Task: estimate the PBEsol result for Cd_{Ga} in CuGaSiSe₄ (I-4, no. 82) (1/5 substitution).
Answer: substitution energy 0.90 eV

Task: estimate the PBEsol result for the (110) surface of SrCaHgP2 (Cmc21) (12.3 Å film).
Answer: CBM depth below vacuum 2.33 eV

Task: estimate the PBEsol result for Hf2PdH2 (I4/mmm).
Answer: N(E) within ~0.2 eV of EF 0.632 states/eV per atom

Task: estimate the LDA result for Fe substituting for Zn in ZnWO4 (P2/c) (1 in 4).
Answer: net spin magnetic moment per cell 4 Bohr magnetons and largest local magnetic moment (spin contribution) 3.505 Bohr magnetons

Q: What does BEEF-vdW give for Nb_{Mo} in Mo₂Si (I4/mcm, no. 140) (1/16 substitution)?
A: The N(E) within ~0.4 eV of EF is 0.768 states/eV per atom.

Q: What does HSE06 give for a slab model of the (11-20) surface of In₄NP₃ (film thickness ~10 Å)?
A: The CBM depth below vacuum is 4.29 eV.

Q: What does HSE06 give for a (110)-oriented surface of Sc₅Rh₄Sn (P4/mmm, no. 123) (4.4 Å slab) (remark: doubtful)?
A: The N(E) within ~0.2 eV of EF is 0.484 states/eV per atom.

Q: What does r2SCAN give for Al_{Ga} (next to 2 As and 2 P) in ordered In₀.₂₅Ga₀.₇₅P₀.₂₅As₀.₇₅ (Amm2, no. 38) (1/12 substitution)?
A: The calculated max. energy gap near EF is 0.642 eV and the calculated HOMO-LUMO energy gap ΔEHL is 0.642 eV.

As measured, bulk AgGaS2 (chalcopyrite, I-42d) has a band gap of 2.7 eV (298 K).
Task: estimate the vdW-DF3-opt1 result for a (100)-oriented surface of AgGaS₂ (Pmn2₁, no. 31) (7.8 Å slab).
Answer: calculated bandgap 1.42 eV

Q: What does PBEsol give for a (001)-oriented surface of orthorhombic perovskite NdScO₃ (11.1 Å slab)?
A: The specific surface energy is 1.25 J m⁻².

Task: estimate the r2SCAN result for Br_{Cl} in Rb₂PdF₂Cl₂ (Cmmm, no. 65) (1/8 substitution) (remark: doubtful).
Answer: calculated max. energy gap near EF 2.152 eV

Q: What does BEEF-vdW give for neutral V_{Co} (next to 4 Al and 4 Ga) in Co₃Ga₂Al (P4/mmm, no. 123) (cell size N_atoms = 24)?
A: The N(E) within ~0.4 eV of EF is 0.516 states/eV per atom, the spin polarization near the Fermi level is 3.03 %, the net spin magnetic moment per cell is 1.185 Bohr magnetons and the largest local magnetic moment (spin contribution) is 0.329 Bohr magnetons.

Task: estimate the HSE06 result for the (11-20) surface of Co5Cu (P-6m2) (4.9 Å film) (remark: doubtful: the run may have ended in a false, metastable or unconverged electronic or spin state).
Answer: magnetization M 1.67 μB/atom

Task: estimate the r2SCAN result for a neutral Cu vacancy (site 3 of 3) in Ca2Cu4ZnGa3 (P-4m2) (30-atom cell).
Answer: average outward relaxation of the first-neighbor shell around the defect -0.017 Å and maximum atomic displacement in the host lattice 0.444 Å

Task: estimate the PBEsol result for BaLa₂Co (R3m, no. 160).
Answer: lattice parameter a 4.057 Å, length of lattice vector c 29.14 Å, crystal density 5.687 g/cc, mean NN distance 3.065 Å and minimum interatomic distance 2.727 Å

Task: estimate the r2SCAN result for Pt_{Hg} in β-HgS (1/16 substitution).
Answer: substitution energy 1.46 eV